[DFT-PBEsol] monoclinic Cd2Hg2Zn4Se7S (Pm): energy of mixing from CdHgZn2S4 and CdHgZn2Se4 in the R3m structure = -4.030 meV/atom
[DFT-r2SCAN] monoclinic Cd2Hg2Zn4SeS7 (Pm) (remark: doubtful: it includes the strain energy of another functional's geometry): energy of mixing from CdHgZn2S4 and CdHgZn2Se4 in the R3m structure = -0.179 meV/atom